Simulation summary

ordered Cd$_{0.5}$Zn$_{0.5}$S (P3m1), neutral Zn antisite on the Cd site (site 3 of 3), 36-atom supercell; DFT (PBEsol); average outward displacement of the defect's nearest neighbors: -0.162 Å; maximum host-atom displacement: 0.212 Å
Sn$_2$GeSiO$_8$ (C2); DFT (PBE) (remark: doubtful); reciprocal of the direction-averaged inverse hole effective mass: 3.945 mₑ
InAlGa4N6 (indium aluminum gallium nitride) (Cm, no. 8); optB86b-vdW (remark: doubtful: it includes the strain energy of another functional's geometry); excess enthalpy over a mechanical mixture of Cm InGa$_5$N$_6$ and Cm InAl$_5$N$_6$: 7.668 meV per atom
rocksalt titanium nitride; DFT (PBE); heat of formation: -1.75 eV/atom; vs experiment: formation enthalpy -336 kJ/mol (NaCl type, 298 K)